First-principles data

compound  space group  case  theory  remark  result
Rb₂Te₂  Pbam  -  r2SCAN+rVV10 with independent particles and HSE06's gap, where absorption reaches 1 per μm  by direct transitions alone, 0.59 eV above the indirect gap  E(α = 1 μm⁻¹) 2.23 eV
Ti₄CdInC₂  P6̄m2  -  r²SCAN  -  magnetic moment per atom 0.00 μ_B/atom
TaIO₅  Pma2  -  r²SCAN  -  ρ_calc 6.38 g/cc; cohesive energy of the solid 4.96 eV/atom
Rb₂ZnTiO₄  Cmc2₁  wavelength: 1064  crystal optics for second-harmonic generation (r2SCAN's bands, shifted to HSE06's gap)  -  SHG walk-off angle (best PM direction, 1064 nm fundamental) 2.7 °; birefringence (λ = 1064 nm) 0.077; shortest phase-matched second-harmonic wavelength 308 nm